Computed values

According to r2SCAN+rVV10, NiFeP (space group P-62m) has a net moment of 0.72 μB per atom.

According to HSE06 hybrid DFT, In2Sr2O2Te3 (space group C2/m) (on the lattice of Sr2Bi2O2Te3) has a theoretical smallest direct gap of 1.303 eV.

At the GAM level, CuRuTi2 (space group P4/mmm) shows a density of states within about 0.2 eV of the Fermi level of 1.017 states/eV per atom and a mean Fermi velocity of 2.811 10⁵ m/s.

According to rVV10, CdV2Cl6 (space group C2/m) (remark: not the ground state) has a volume of 23.0 Å³ per atom.

According to SevenNet-l3i5+D3(BJ) (machine-learned potential), Hg2Cd3MgS6 (space group P3m1) has a volume of 25.0 Å³ per atom.

According to PET-MAD-S 1.6+D3(BJ) (machine-learned potential), CuAu-ordered InCuS2 (space group P-4m2) (+1% biaxial strain in the (001) plane, other dimensions held) has a lowest optical phonon at the zone centre (negative if imaginary) of 65.02 cm⁻¹.

According to r2SCAN+SOC, Mn2Ge (space group P6_3/mmc) (+0.5% biaxial strain in the (0001) plane) has a density of states within about 0.2 eV of the Fermi level of 0.527 states/eV per atom, a largest spin moment on one atom of 3.430 μB and a largest orbital moment on one atom, in size of 0.014 μB.

According to HSE06 hybrid DFT, SnGa2ZnN4 (space group I-4) has a theoretical smallest direct gap of 1.982 eV and a hole mass (harmonic mean over directions) of 0.354 m_e.